GAM gives a neutral vacant Cu site (Va_Cu) in infinite-layer barium cuprate (calculated in a cell of 32 atoms) an electronic DOS in a window of about ±0.4 eV centered on the Fermi energy of 0.609 states/eV per atom. r²SCAN gives Y3Rh2NiIn3 (P-62m) an a-axis lattice constant of 7.484 Å, a c-axis lattice parameter of 3.826 Å, a mass per unit volume of 7.835 g/cm3, a mean distance to the closest neighbouring atom of 2.809 Å and a minimum atomic pair distance r_min of 2.663 Å. LDA gives a neutral U antisite on the Ni site (U_Ni) (site 2 of 2) in C14 Laves phase UNi2 (calculated in a cell of 36 atoms) an electronic DOS in a window of about ±0.4 eV centered on the Fermi energy of 1.921 states/eV per atom, a spin polarisation near the Fermi level of 12.70 %, a total spin moment per cell of 9.272 μB and a maximum local spin moment of 0.937 μB. HSE06 predicts that the (100) LaRhNiGa2 surface (P4/nmm) (film 8.5 angstroms in thickness) has an electronic DOS in a window of about ±0.2 eV centered on the Fermi energy of 0.539 states/eV per atom. r²SCAN gives the (100) surface of Al4PAs2Sb (I-42m) (14.4 Å film) a CBM depth below vacuum of 4.63 eV. r²SCAN predicts that the (101) Au5Ag4Zn surface (P4/mmm) (film 11.4 angstroms in thickness) (remark: doubtful) has an electronic DOS in a window of about ±0.2 eV centered on the Fermi energy of 0.309 states/eV per atom. GGA-PBEsol predicts that RuInPb (Imma) has an electronic DOS in a window of about ±0.4 eV centered on the Fermi energy of 0.706 states/eV per atom, a shear modulus (VRH average) of 37.50 GPa, a VRH-averaged elastic modulus E of 100.0 GPa, a highest Γ-point phonon frequency of the simulation cell of 214.0 cm-1, a polycrystalline Poisson's ratio ν (Hill average) of 0.334 and a longitudinal wave speed cL in a polycrystal of 3.770 km/s. GGA-PBEsol gives Ag4SbAs3Se4 (Pm) a reflectivity R(λ = 589 nm) of 38.69 %, a refractive index at 589 nm of 3.514, an imaginary refractive index (589 nm) of 1.596, a refractive index at 193 nm of 1.925 and an imaginary refractive index (193 nm) of 1.879. MACE-MPA-0 (machine-learned potential) gives ThCr2Si2-type BaRu2As2 (I4/mmm) an enthalpy of formation of -0.71 eV atom⁻¹. AM05 gives a neutral vacant Hg site (Va_Hg) (site 2 of 6) in CdHg6Te7 (P1) (28-atom simulation cell, with respect to the elemental phases) (remark: doubtful: it includes the strain energy of another functional's geometry) a defect formation energy of 1.61 eV. r²SCAN gives the (010) surface of In2Ga3As3Sb2 (Cm) (6.4 Å film) a VBM depth below vacuum of 5.00 eV. HSE06 predicts that the (11-20) MgYAu2Zn2 surface (P-3m1) (film 8.9 angstroms in thickness) has an electronic DOS in a window of about ±0.2 eV centered on the Fermi energy of 0.404 states/eV per atom. optB86b-vdW gives CaAg2 (Imma) an electronic DOS in a window of about ±0.4 eV centered on the Fermi energy of 0.412 states/eV per atom. r²SCAN gives the (0001) RhPd2In6 surface (P-3m1) (film 10.8 angstroms in thickness) a surface energy of 0.82 J m-2. MGGAC predicts that the (11-20) ScPtSn surface (P6_3mc) (film 9.0 angstroms in thickness) has an electronic DOS in a window of about ±0.2 eV centered on the Fermi energy of 0.585 states/eV per atom. r²SCAN predicts that the (11-20) LiSnBr3 surface (R3c) (film 3.6 angstroms in thickness) has a VBM depth below vacuum of 6.71 eV.